Q: What does r2SCAN+rVV10 give for the (110) surface of BaCrO4 (space group I-42m) (no spin)?
A: The E$_{surf}$ is 0.35 J/m².

Task: estimate the r2SCAN+rVV10 result for the (110) surface of PbHfO4 (space group P2/c).
Answer: E$_{surf}$ 1.43 J/m²

Q: What does DFT (r2SCAN) give for the (331) surface of Li2MgIr (space group F-43m)?
A: The E$_{surf}$ is 1.14 J/m².

Task: estimate the r2SCAN+rVV10 result for tetragonal Ag1 Pb3 Se4(0 0 1) (space group I4/mcm).
Answer: E$_{surf}$ 0.39 J/m²

Q: What does r2SCAN+rVV10 give for orthorhombic Au1 Cs1 Pt2 S4(0 0 1) (space group Cmmm) (same facet, different termination)?
A: The E$_{surf}$ is 0.26 J/m².

Task: estimate the r2SCAN+rVV10 result for monoclinic Au1 Cl6 In1(1 1 $\bar{2}$) (space group C2).
Answer: E$_{surf}$ 0.16 J/m²

Task: estimate the r2SCAN+rVV10 result for tetragonal K2 P5 Rh3 Ru3(0 0 1) (space group I$\bar{4}$m2) (same facet, different termination).
Answer: E$_{surf}$ 0.81 J/m²

Q: What does r2SCAN+rVV10 give for L21 ScAu$_{2}$Al(1 1 0)?
A: The E$_{surf}$ is 1.42 J/m².

Q: What does DFT (r2SCAN) give for tetragonal Ge1 Sc1 Th1(0 0 1) (space group I4/mmm)?
A: The E$_{surf}$ is 1.13 J/m².

Q: What does r2SCAN+rVV10 give for the (0001) surface of ThAuSn (space group P63mc)?
A: The E$_{surf}$ is 1.38 J/m².

Task: estimate the DFT (r2SCAN) result for orthorhombic Al1 Ge1 Sc1(1 3 0) (space group Cmcm).
Answer: E$_{surf}$ 0.95 J/m²

Q: What does DFT (PBE) give for rhombohedral Br1 N2 O4 Pa3(0001) (space group R$\bar{3}$m)?
A: The E$_{surf}$ is 0.24 J/m².

Q: What does r2SCAN+rVV10 give for tetragonal F2 Rb1 Tl1(1 1 0) (space group P4/nmm) (remark: may be polar)?
A: The E$_{surf}$ is 1.41 J/m².

Task: estimate the DFT (r2SCAN) result for the (10-11) surface of La2Ir3Ga (space group R-3m).
Answer: E$_{surf}$ 1.45 J/m²

Task: estimate the DFT (r2SCAN) result for cubic Li2 Mg1 Pb1(1 1 1) (space group Fm$\bar{3}$m).
Answer: E$_{surf}$ 0.59 J/m²

Task: estimate the r2SCAN+rVV10 result for trigonal Ba1 Be1 H1 P1(11$\bar{2}$0) (space group P3m1).
Answer: E$_{surf}$ 0.72 J/m²